Compound; Space group; System; Method; Result
AlBN2; P3m1; (0001) in-plane biaxial strain of +4.5%, no out-of-plane cell relaxation; PBEsol; static permittivity 13.6
TaPtS4; -; two-dimensional crystal, +4.5% in-plane biaxial strain; RPBE+SOC; density of states within about 0.2 eV of the Fermi level 0.557 states/eV per atom
Ti3GeO8; Cmmm; -2.4% (010) biaxial strain; PBE; volume 10.0 Å³/atom
PbAs2O6; P-31m; under 5 GPa; PBE; volume 12.7 Å³/atom
Fe3Co2Mn; P4/mmm; keeping the Fe3Co2Pt lattice; PBE; "density of states within about 0.2 eV of the Fermi level 0.699 states/eV per atom; largest spin moment on one atom 3.090 μB"
1T-platinum diselenide; P-3m1; -; optB88-vdW; density of states within about 0.2 eV of the Fermi level 0.221 states/eV per atom
WMoIrAg; Pmm2; keeping the WMoIrCu lattice; PBEsol; "density of states within about 0.2 eV of the Fermi level 0.636 states/eV per atom; mean Fermi velocity 4.150 10⁵ m/s; Drude plasma energy (mean over directions) 4.981 eV; resistivity times mean free path, ρλ (mean over directions) 9.439 10⁻¹⁶ Ω m²"
SnSb2Se2Te2; -; two-dimensional crystal, uniaxial Δa/a_0 = +1.6%, with a the shortest lattice vector; HSE06@PBE; calculated smallest direct gap 0.800 eV